DFT-r2SCAN gives N1 Zr1 in Fm-3m, cubic (shear plane (110), shear direction [1-10], isotropic tension held at 2 GPa, remaining stresses relaxed, with the hydrostatically expanded crystal as the stress and strain reference) a volume change (at 1.4% shear strain) of 0.0 %, a volume change (at 3.5% shear strain) of 0.2 %, a volume change (at 7% shear strain) of 0.8 % and a volume change (at 10.5% shear strain) of 1.8 %.